DFT results

Compound; Symmetry; Method; Bulk modulus [GPa]
cubic antiperovskite Sr3GeO; -; r2SCAN+rVV10; 53
IrVO4; P21; r2SCAN+U; 244
AgAlSn2S4; P2_1/c, No. 14; r2SCAN+rVV10; 40
FrSbS3; P2_1, No. 4; r2SCAN+rVV10; 17